Calculated properties

* ZnInGaO4 in R3m, no. 160, Fe on the In site, ordered cell, q = +1, 4 unpaired spins, no phonon-electron scattering, isotropic average: r²SCAN + T-matrix and Boltzmann transport (remark: this method missed its lab check on dopants that give free carriers; the defect's scattering is probably a little low; leaves out scattering by the defect's spin or reorientation; the change in the bonds probably reaches beyond the atoms calculated; the real, disordered material conducts heat much less well) lattice thermal conductivity at 300 K for a defect concentration of 1 × 10¹⁷ cm⁻³ 24.0 W m⁻¹ K⁻¹, phonon thermal conductivity at 300 K and a defect density of 1 × 10¹⁸ cm⁻³ 23.9 W m⁻¹ K⁻¹, κ_lat(300 K) at a defect concentration of 1×10¹⁹ cm⁻³ 23.4 W m⁻¹ K⁻¹, κL at 300 K with 1 × 10²⁰ defects/cm³ 19.9 W m⁻¹ K⁻¹, lattice thermal conductivity (LTC) with 1 × 10^21 defects/cm^3 at T = 300 K 11.6 W m⁻¹ K⁻¹